Calculated properties

As2 Cd2 Se2 Sr3(0001) surface [R3̄m] by r²SCAN+rVV10 -> specific surface energy 0.66 J m-2
C1 Cl1 Zr2(0001) surface [R3̄m] by r²SCAN+rVV10 -> specific surface energy 0.47 J m-2
stillwellite-type LaSiBO₅(112̄0) surface [P3₁] by r²SCAN -> specific surface energy 0.88 J m-2
B2 Ca1 O4(101) surface [P2₁] by r²SCAN -> specific surface energy 0.97 J m-2